compound, space group, functional, elastic Debye temperature [K]
LuScCu2O2Te2, P4mm, PBEsol+U+D3(BJ)-ATM, 305.4
ordered Mg0.25Hg0.25Zn0.5S, R3m, PBEsol, 264.8
K2AgAuH6, I4/mmm, PET-MAD-S 1.6 (machine-learned potential), 278.1
Lu6As2PSb3, C2/m, PBEsol, 265.9
BaCa2Ag, P4/mmm, PBEsol, 171.4
ScSe, P6_3/mmc, PBEsol, 389.8
SrCaLi2Sn2, P-3m1, HSE06, 271.0
RbK2TlCl4, P2/m, PBEsol, 172.8